With r2SCAN+U+rVV10, we obtain for tetragonal KAgCoBr4 [I-4] a magnetic Curie temperature of 0.83 K, a TMF of 1.5 K, a Curie–Weiss temperature of 1.5 K, an energy width of the spin-wave spectrum of 0.92 meV, a stiffness constant D in the magnon dispersion E = Dq² of 0.93 meV Å² and an exchange stiffness A of 0.00 pJ/m.